When a Zn atom (bonded to 3 O and 1 H; to 4 O without the defect; 1.73 Å from the defect) at an O vacancy with one H 2.2 Å away (charge -1; as H on metal; the missing O was bonded to 1 Ga and 3 Zn; the metals nearest to the vacant site are Ga at 1.5 Å, Zn at 1.7 Å, Zn at 1.8 Å, Zn at 2.0 Å and Ga at 3.3 Å) in amorphous Ga-Zn oxide (Ga:Zn = 1:1) is calculated with LAK on r2SCAN geometries (remark: such values missed their lab check; a learned potential made the glass; metals trap two of the electrons), the quadrupole coupling C_Q of ⁶⁷Zn is -11.1 MHz.
When a Zn atom (bonded to 4 O; 3.38 Å from the defect) at interstitial H (charge -1; as H on metal; nearest metals In at 1.7 Å, In at 1.8 Å, In at 2.7 Å, Zn at 3.4 Å and Zn at 3.6 Å) in a-InZnO (In:Zn = 5:1) is calculated with r²SCAN (remark: such values missed their lab check; a learned potential made the glass; usually not the lowest form at this charge), the quadrupole coupling C_Q of ⁶⁷Zn is 17.8 MHz and the field-gradient asymmetry η is 0.47.